formula, space group, case, method, result
CuZn2GaTe4, "I-42m, #121", (102)-oriented surface, r2SCAN+rVV10, surface energy per unit area 0.49 J/m^2
Y6SnS4, "Cmcm, #63", -, r2SCAN, formation energy -1.85 eV per atom